the gas-phase dissociative ionization e⁻ + Ru(CO)(NH3) → Ru(CO) + NH3⁺ + 2 e⁻ was studied in B2GP-PLYP-D3(BJ)//ωB97X-D3(BJ) (remark: not checked against measurements), where its 0 K thermochemical threshold energy equals 11.33 eV.
a regular Si-Si bond with added 2 H near the interface of SiO2 on Si(001) (in the amorphous SiO2, 0.2 Å away from interface 2) was studied in HISS (remark: one site in one model; not checked against measurements), where its passivation reaction energy referenced to molecular H2 (EF at Si mid-gap, negative = exothermic) equals 0.43 eV.